ZrTaRu2 in Fm-3m, (110) facet by r2SCAN+rVV10 => γ_surf 2.26 J m⁻²
2H-LiTaS2 in P63/mmc by DFT-r2SCAN => volume 15.8 A^3/atom
BaGe(BO3)2 in R-3 by DFT-HSE06 => calculated minimum vertical gap between the valence and conduction bands 6.41 eV
Mg2SeS3 in P21 by r2SCAN+rVV10 => formation energy -1.09 eV/atom
CuCdBeGaTe4 in I-4 by DFT-r2SCAN => formation energy -0.41 eV/atom
MoIrPd in P2/m by DFT-r2SCAN => volume 14.8 A^3/atom
Ca4V2O9 in P21/c by DFT-r2SCAN => calculated energy band gap 2.98 eV
GaCrSiO5 in P-1 by DFT-HSE06 => calculated minimum vertical gap between the valence and conduction bands 4.96 eV
Ta6Ni16Ge3Si4 in I4/mmm, (213) facet, without spin polarization by DFT-r2SCAN => γ_surf 2.46 J m⁻²
Ti3Ga2N2 in I4/mmm by DFT-r2SCAN => calculated energy band gap 0.00 eV
W3MoTe12O48 in P-1, (1-11) facet by DFT-r2SCAN => γ_surf 1.25 J m⁻²
LiZn2InTe4 in I-4 by DFT-HSE06 => calculated energy band gap 1.85 eV